When a surface Ti atom (bonded to 8 Si, and to O of the adsorbate; level with the adsorbate-free surface's top heavy atom; one of 2 alike) beside intact adsorbed acetylacetone (enol) on clean C54-TiSi2(001) (at a coverage of 0.64/nm²) is calculated with r2SCAN ΔSCF on r2SCAN+rVV10 geometries (remark: its lab check passed, but had no case like this; the thin slab distorts; the surface is metastable, as it has a lower form), the core-level Ti 2p3/2 binding-energy shift (relative to the substrate's own line) is 0.71 eV, the initial-state part of the Ti 2p3/2 shift (relative to the substrate's own line) is 1.04 eV and the final-state (screening) part of the Ti 2p3/2 shift (relative to the substrate's own line) is -0.33 eV.
When a surface Ti atom (bonded to 5 N, and to N of the adsorbate; 0.1 Å below the adsorbate-free surface's top heavy atom) beside intact adsorbed 1,2,4-triazole on clean TiN(100) (at a coverage of 0.86/nm²) is calculated with RPBE ΔSCF on r2SCAN+rVV10 geometries (remark: its lab check passed, but had no case like this), the core-level Ti 2p3/2 binding-energy shift (relative to the substrate's own line) is 0.08 eV.